wurtzite GaAs, (10-10) surface, 3.5 Å thick
functional: HSE06@PBE
EA: 3.24 eV
lab value: GaAs (F-43m): electron affinity = 4.07 eV (p-type)

ordered WTe1.5S0.5, nanosheet
functional: DFT-r2SCAN
EA: 3.76 eV

AlN (space group Fm-3m), (001) surface, 6.1 Å film
functional: HSE06@PBE
EA: 1.35 eV
lab value: AlN (phase not stated): electron affinity = 1.9 eV (clean surface, approximate)

monoclinic In5GaTe2Se4 (space group #8), nanosheet, number of layers: 2
functional: DFT (LDA)
remark: doubtful
EA: 4.85 eV

orthorhombic ordered WS1.5Se0.5 (space group #31), nanosheet, number of layers: 1
functional: PBE+D3(BJ)
remark: doubtful
EA: 3.48 eV

B1 PbSe, (001) surface, 6.2 Å thick
functional: DFT-PBEsol
EA: 3.28 eV
lab value: PbSe (Fm-3m): electron affinity = 4.2 eV

CuPt-type GaAs0.5Sb0.5, (11-20) surface, 8.5 Å thick
functional: PBE+D3(BJ)
EA: 3.96 eV

Sc4InN5 (space group I4/mmm), (110) surface, 9.1 Å film
functional: DFT-r2SCAN
EA: 2.70 eV

rhombohedral MnBi2Se2Te2 (space group #160), nanosheet, number of layers: 2
functional: PBE+D3(BJ)
remark: doubtful
EA: 3.85 eV

cerussite (PbCO3), (010) surface, 7.7 Å thick
functional: WC
EA: 3.26 eV

O1-NiO2 (space group P-3m1), sheet, 2 layers
functional: PBE+D3(BJ)
EA: 7.01 eV

Cd2SnO4 (space group Pbam), (010) surface, 10.0 Å film
functional: DFT (LDA)
EA: 5.63 eV

monoclinic ordered Sc0.5Al0.5N (space group #12), (010) surface, 4.5 Å thick
functional: LAK
EA: 3.24 eV

Ta2O5 (space group Cmmm), (100) surface, 5.8 Å film
functional: HSE06@PBE
EA: 3.18 eV
lab value: Ta2O5 (phase not stated): electron affinity = 3.2 eV

monoclinic GeP, nanosheet, number of layers: 1
functional: r²SCAN+D3(BJ)
EA: 3.92 eV

orthorhombic HfSiO4 (space group #65), (010) surface, 13.0 Å thick
functional: r²SCAN+D3(BJ)-ATM
EA: 5.34 eV